Simulation summary

crystal & case & method & remark & molecular adsorption energy (negative if bound) [eV] \\
\hline
amorphous SiO$_2$ film surface with an areal OH density of 4.1/nm² & (2,4-dimethylpentadienyl)(ethylcyclopentadienyl)ruthenium adsorbed on a full inhibitor layer of (dimethylamino)trimethylsilane (bound by SiMe3(NMe2) + H* → SiC3H9* + C2H7N; 2.8 per nm²), less one molecule per cell,, 1.45 nm² cell & r2SCAN+rVV10 & not checked against measurements; one patch of a glass that a learned potential made; the slab has a lower form & -0.78 \\